Calculated properties

| formula | symmetry | system | method | remark | binding energy (positive if they attract) [eV] |
|---|---|---|---|---|---|
| Cu (copper) | Fm-3m, no. 225 | pair of substitutional silicon (replacing copper) and interstitial oxygen atoms, 108-site supercell, pair distance 1.65 Å, no shared host neighbors, O coordinated to 3 Cu | RPBE on rescaled r2SCAN geometries | not checked against measurements | 0.629 |